First-principles data

Ti2TaNbBi2 (P21/m), 2 + 2 superlattice by r²SCAN => Nb–neighbour distance averaged over the 10 closest atoms 2.997 Å, Ta–neighbour distance averaged over the 10 closest atoms 2.993 Å